Calculations on AlPSSe3 (P1) with r2SCAN yield a theoretical maximum gap around the Fermi energy of 1.856 eV and a theoretical energy gap between occupied and unoccupied states of 1.856 eV.